r2SCAN predicts that ScInAl₂N₄ [#82] has a crystallographic density D_x of 4.476 g cm⁻³, a ⟨d_NN⟩ of 1.958 Å, an a-axis length of 4.698 Å, a lattice constant c of 9.068 Å and a mean Sc-site bond distance (CN = 4) of 2.104 Å. TM gives Mg₂Zn₃Se₅ [#160] an electron effective mass m* of 0.15 m₀. PBEsol gives LiHg₂BSe₄ [#82] (+1.5% (001) biaxial strain) a volume per atom of 22.8 Å3/atom. MACE-MPA-0 (machine-learned potential) predicts that HfCrSi₂C₄ [#156] (in the HfTaSi₂C₄ lattice) has a wavenumber of the lowest-lying optical phonon at the Brillouin zone centre (negative if imaginary) of 72.27 cm⁻¹.